Computed values

ionizing collision of an electron with a free TaF4(NCO) molecule producing TaF3(NCO) + F⁺ + 2e / PBE0-D3(BJ)//ωB97X-D3(BJ) (remark: not checked against measurements) / thermochemical onset at 0 K: 23.25 eV